DFT results

crystal & system & method & remark & rising-edge energy at 0.25 Mb in the O K-edge absorption spectrum [eV] & O K-edge XAS centroid (528–548 eV) [eV] & oxygen K-edge absorption peak energy (1st of 5 peaks) [eV] & O K-edge absorption peak energy (2nd of 5 peaks) [eV] & E$_{peak}$ (O K-edge absorption, peak 3 of 5) [eV] & X-ray absorption peak energy E$_p$ (O K edge, 4th of 5 peaks) [eV] \\
\hline
amorphous InGaZnO4 & O atom (neighbours Zn at 1.92 Å (which has 4 O), In at 2.08 Å (5 O), In at 2.08 Å (5 O); 3.91 Å from the defect) at an O vacancy (charge 0; the missing O was bonded to 2 In and 2 Zn; nearest metals In at 1.4 Å, Zn at 1.8 Å, In at 2.4 Å, Zn at 2.8 Å and In at 3.8 Å), 1 eV broadening, energy scale calibrated to ZnO's measured peak & r2SCAN with half a core hole & such values missed their lab check; a learned potential made the glass & 531.22 & 538.46 & 533.0 & 534.7 & 536.8 & 540.4 \\